First-principles data

We ran PBE0-D3(BJ) on the gas-phase reaction CF2C(OH)CHC(CF3)OH → CF2CCHC(CF3)O + H2O and found that its transition-state imaginary frequency, given as a positive number is 416 cm^-1, its length of the breaking O-H bond in the transition state is 1.616 angstrom, its length of the breaking C-O bond in the transition state is 1.871 angstrom and its transition-state O–H distance for the bond being formed is 1.012 angstrom.